DFT results

At the GAM level, Zn substituting for In (site 5 of 5) in In5AlN4P2 (space group P3m1) (20% Zn) shows a density of states within about 0.4 eV of the Fermi level of 0.160 states/eV per atom. According to WC, W5Si3 (space group C2/c) has a density of states within about 0.4 eV of the Fermi level of 0.590 states/eV per atom.